{"compound": "hydroxyl-covered monoclinic ZrO2(-111) with a bridging OH density of 4.5 × 10¹⁴ cm⁻²", "system": "surface Zr atom (bonded to 7 O, and to O of the adsorbate; 1.7 Å below the adsorbate-free surface's top heavy atom) beside intact adsorbed Si(OEt)4, θ = 0.75 nm⁻²", "method": "r²SCAN ΔSCF on r²SCAN+rVV10 geometries", "remark": "its lab check passed, but had no case like this; a bond of the surface opens; less sure for a transition metal in a compound", "Zr 3d5/2 binding energy shift relative to the substrate peak [eV]": 0.30, "ΔBE_initial(Zr 3d5/2) vs. substrate peak [eV]": 0.26, "final-state contribution to the Zr 3d5/2 core-level shift relative to the substrate peak [eV]": 0.04}